Computed values

Task: estimate the r²SCAN+rVV10 result for monoclinic K2Cr2GeSe6 (C2/m, #12).
Answer: distance to the next valence band of its spin 0.00 eV